First-principles data

Q: What does r²SCAN give for the (100) facet of Cu$_{3}$SbTe$_{4}$ (space group I$\bar{4}$2m) (12.1 Å film) (remark: doubtful: the average over energy may be far from the value at the Fermi level itself, and can even change the other way)?
A: The density of states within about 0.2 eV of the Fermi level is 0.381 states/eV per atom.

Q: What does optPBE-vdW give for the (001) facet of ordered Ta$_{0.25}$Nb$_{0.75}$O$_{2}$ (space group Immm) (3.5 Å film)?
A: The density of states within about 0.2 eV of the Fermi level is 0.662 states/eV per atom.

Task: estimate the r²SCAN result for the (001) facet of PtSeTe (space group P2$_{1}$/m) (13.6 Å film).
Answer: work function 4.97 eV

Q: What does r²SCAN give for Ge$_\text{Sn}$ in Au$_{7}$AgIn$_{2}$Sn$_{2}$ (space group C2/m) (1 in 4)?
A: The density of states within about 0.4 eV of the Fermi level is 0.343 states/eV per atom.

Task: estimate the r²SCAN result for a thin (100)-oriented layer of W$_{2}$Pt$_{4}$Ni$_{3}$ (about 8 Å thick (on the ordered crystal's own axes), with Cu for the outermost Ni).
Answer: density of states within about 0.2 eV of the Fermi level 0.701 states/eV per atom

Task: estimate the HSE result for Mo substituting for Ti in Ti2CrZn (space group P4/mmm) (1 in 16).
Answer: density of states within about 0.4 eV of the Fermi level 0.604 states/eV per atom

Task: estimate the r2SCAN+rVV10 result for the (10$\bar{1}$1) facet of Co$_{3}$Cu$_{2}$ (space group R$\bar{3}$m) (4.3 Å film).
Answer: work function 4.52 eV

Q: What does r²SCAN give for the (110) facet of V$_{4}$Ru$_{3}$Co (space group P4/mmm) (10.5 Å film) (remark: doubtful)?
A: The calculated band gap is 0.00 eV.

Q: What does evGW0@r2SCAN give for O$_\text{F}$ (next to 8 F, 1 La, 1 Na and 2 Sr) in NaSrLaF$_{6}$ (space group P3) (5.56% O)?
A: The calculated gap between filled and empty levels is 6.059 eV.

Task: estimate the r²SCAN result for LaNi$_{2}$SbC (space group Cmcm).
Answer: elastic Debye temperature 326.1 K

Q: What does r²SCAN give for the (110) facet of In$_{2}$GeS (space group I$\bar{4}$2d) (4.2 Å film)?
A: The electron affinity is 3.59 eV.

Task: estimate the LDA (VWN) result for Sb$_\text{Mo}$ in TaMoN (space group P4/nmm) (25% Sb).
Answer: density of states within about 0.4 eV of the Fermi level 0.419 states/eV per atom